When Sn3TeSeI2 (Cm) is calculated with AM05 (remark: doubtful: it includes the strain energy of another functional's geometry), the energy of mixing from Sn3Se2I2 and Sn3Te2I2 in the C2/m structure is 2.789 meV/atom.